Simulation summary

crystal, symmetry, system, theory, remark, result
Au4In3Sn, Pmm2, -, GGA-PBEsol, "doubtful: the k-mesh, or the interpolation on it, may be too coarse", DOS near EF (about ±0.2 eV) 0.310 states/eV per atom
Ir3Te5Se, Cm, -, LAK, -, DOS near EF (about ±0.2 eV) 0.186 states/eV per atom
TaNbC₂, Imm2, on the lattice of TaNbN2, GGA-PBEsol, -, DOS near EF (about ±0.2 eV) 0.746 states/eV per atom; mean Fermi speed 3.533 10⁵ m/s
LaTiSi₂, Pmn2₁, "+1% biaxial strain in the (001) plane, other dimensions held", r²SCAN, -, DOS near EF (about ±0.2 eV) 0.617 states/eV per atom
Mn₂Te₃, R3̄c, +0.8% biaxial strain in the (0001) plane, LDA, -, DOS near EF (about ±0.2 eV) 0.845 states/eV per atom; maximum local spin moment 2.499 Bohr magnetons
Ga2PSb, R-3m, on the lattice of In2PSb, WC, -, DOS near EF (about ±0.2 eV) 0.545 states/eV per atom; mean Fermi speed 7.768 10⁵ m/s
Sr₂BiNbO₆, P4/mmm, -, MS2, -, DOS near EF (about ±0.2 eV) 0.137 states/eV per atom
MoSn₂Se₆, C2/m, -, LDA, not the ground state, DOS near EF (about ±0.2 eV) 0.635 states/eV per atom; maximum local spin moment 0.000 Bohr magnetons
HfZrWSe₆, P3m1, -, GGA-PBE, -, DOS near EF (about ±0.2 eV) 0.257 states/eV per atom
RuNbO4, Cmmm, +3.6% uniaxial strain along [100], GGA-PBE, "doubtful: the average over energy may be far from the value at the Fermi level itself, and can even change the other way", DOS near EF (about ±0.2 eV) 0.819 states/eV per atom
WTiS₃Se, P3m1, -, r²SCAN, doubtful, DOS near EF (about ±0.2 eV) 0.116 states/eV per atom
SnCdS₂, P4/mmm, -, WC, -, DOS near EF (about ±0.2 eV) 0.189 states/eV per atom
CsCl-type CaTl, Pm-3m, +3.38% shear strain between [001] and [110], r²SCAN, -, DOS near EF (about ±0.2 eV) 0.452 states/eV per atom; mean Fermi speed 9.987 10⁵ m/s; elastic strain energy 3.329 meV per atom; stress in shear 1.099 GPa
Nb₂CN, P3̄m1, "+2% biaxial strain in the (0001) plane, other dimensions held", GGA-PBE, -, DOS near EF (about ±0.2 eV) 0.463 states/eV per atom
delta2-MoN, -, -, LDA, -, DOS near EF (about ±0.2 eV) 0.465 states/eV per atom; mean Fermi speed 6.978 10⁵ m/s
PbZnSe₂, R3̄m, -, r²SCAN, -, DOS near EF (about ±0.2 eV) 0.021 states/eV per atom
CrTiN₂, R3̄m, -, GGA-PBEsol, -, DOS near EF (about ±0.2 eV) 0.311 states/eV per atom; mean Fermi speed 4.872 10⁵ m/s; degree of spin polarisation around EF -36.30 %; maximum local spin moment 1.886 Bohr magnetons
NiTi₂S₄, C2/m, -, revPBE, -, DOS near EF (about ±0.2 eV) 0.376 states/eV per atom
MnRhPdSn, F-43m, at 15 GPa, GGA-PBE, -, DOS near EF (about ±0.2 eV) 0.606 states/eV per atom; mean Fermi speed 4.833 10⁵ m/s; degree of spin polarisation around EF -22.82 %; maximum local spin moment 3.554 Bohr magnetons
Nb₄VC₅, R3̄m, -, PBE+SOC, -, DOS near EF (about ±0.2 eV) 0.425 states/eV per atom
TiRh₃Al₆, Amm2, at 5 GPa, GGA-PBEsol, -, DOS near EF (about ±0.2 eV) 0.566 states/eV per atom
CeTi₂Ga₂Sb, P4mm, at 2 GPa, LDA, -, DOS near EF (about ±0.2 eV) 1.859 states/eV per atom; degree of spin polarisation around EF 46.80 %; maximum local spin moment 0.588 Bohr magnetons
Pd₂InAl₃, Fmm2, -1% biaxial strain in the (100) plane, GGA-PBEsol, -, DOS near EF (about ±0.2 eV) 0.402 states/eV per atom; average in-plane stress (σxx + σyy)/2 (tensile > 0) -1.389 GPa
ZrTiGe₂, Pmmn, at 6 GPa, GGA-PBEsol, -, DOS near EF (about ±0.2 eV) 0.377 states/eV per atom